{"formula": "Mn4NiCo3", "sg": "Im-3m", "xc": "LDA", "net moment [μB/atom]": 2.06}
{"formula": "α-RuI3", "sg": "R-3", "xc": "PBEsol+DMFT", "largest lasting moment of a d shell in the paramagnet [μB]": 0.561, "largest instantaneous moment of a d shell [μB]": 1.464, "mass enhancement of the quasiparticles": 1.581}
{"formula": "CuCoSr2P2(11-20) surface", "sg": "P-6m2", "case": "film thickness 7.8 Å", "xc": "PBEsol", "calculated band gap [eV]": 0.00}
{"formula": "6H-SiC", "case": "Cd_{Si} (site 3 of 3), site fraction 1/24", "xc": "PBEsol", "remark": "doubtful: the moment doesn't fit the electron count, so bands are partly filled on this k-mesh", "net spin moment of the cell [μB]": 0.625, "largest spin moment on one atom [μB]": 0.095}
{"formula": "AlGaRhRuTa2", "sg": "Amm2", "xc": "HSE06", "volume [Å³/atom]": 15.1}
{"formula": "PdRb2Br2ClI", "sg": "Amm2", "xc": "PBEsol", "transverse speed of sound in a polycrystal [km/s]": 1.296, "elastic Debye temperature [K]": 128.8}
{"formula": "Sc3O", "sg": "R-3c", "case": "Lu_{Sc}, site fraction 1/24", "xc": "HISS", "density of states within about 0.4 eV of the Fermi level [states/eV per atom]": 0.712}
{"formula": "La5CaS8", "sg": "I-4", "case": "Sr_{La} (site 1 of 2), site fraction 1/10", "xc": "HSE06", "substitution energy [eV]": -0.22}
{"formula": "Al2HfSc4(11-20) surface", "sg": "R-3m", "case": "film thickness 9.6 Å", "xc": "HISS", "remark": "doubtful: it includes the strain energy of another functional's geometry", "surface energy [J/m2]": 1.35}
{"formula": "RbLiCl2", "sg": "Cmcm", "case": "neutral Cl-on-Li antisite, 48-atom cell", "xc": "PBEsol", "calculated widest gap near the Fermi level [eV]": 2.725, "calculated gap between filled and empty levels [eV]": 1.971}
{"formula": "In2PdNiSr2", "sg": "Pmn21", "xc": "SevenNet-l3i5 (machine-learned potential)", "volume [Å³/atom]": 24.8}
{"formula": "Pd7MgSb2As2", "sg": "C2/m", "xc": "r2SCAN", "lattice constant a [Å]": 5.508, "lattice constant b [Å]": 5.508, "lattice constant c [Å]": 15.31}